[r2SCAN shifted to the HSE06 gap + SOC] NaPb2LaS4 [I4/mmm]: n(0) = 3.27, optical permittivity ε_opt = 10.7, refractive index at 589 nm = 3.65, birefringence Δn at long wavelengths = 0.088, Δn(589 nm) = 0.126, direct absorption onset at α = 1 μm⁻¹ = 0.77 eV
[DFT (r2SCAN)] EuYAl6(BO3)8 [C2]: electron effective mass m* = 40.00 m_e
[r2SCAN+rVV10] Cs3CeY2S6 [C2/m]: E_above_hull = 6 meV/atom, atomization energy per atom = 4.98 eV per atom, D_calc = 4.25 g/cm^3
[DFT (r2SCAN)] CaPdGa5 [P4/mmm]: interband contribution to ε2 at 0.5 eV = 66, interband contribution to ε2 at 0.75 eV = 48, interband contribution to ε2 at 1 eV = 47, interband contribution to ε2 at 1.25 eV = 42, interband contribution to ε2 at 1.5 eV = 39, interband contribution to ε2 at 2 eV = 28
[DFT (r2SCAN)] Sr2ZnHfS5 [Cmc21]: calculated direct gap Eg,dir with spin-orbit coupling included = 1.45 eV
[DFT (r2SCAN)] ScHfZn2 [P4/mmm]: Hf quadrupolar coupling magnitude = 787 MHz, highest nuclear quadrupole resonance frequency of hafnium = 169 MHz, Vzz at the Zn nucleus = 1.78 ×10²¹ V/m², EFG asymmetry parameter η at the Zn site = 0.70, Zn quadrupolar coupling magnitude = 5.25 MHz, highest nuclear quadrupole resonance frequency of zinc = 1.46 MHz
[r2SCAN+rVV10] C24H26N4 [P-1]: bulk elastic modulus = 12 GPa
[DFT (r2SCAN)] Remeika phase Nd3Co4Sn13 [Pm-3n]: second-order elastic constant C11 = 158 GPa, second-order elastic constant C12 = 53.0 GPa, second-order elastic constant C44 = 45.8 GPa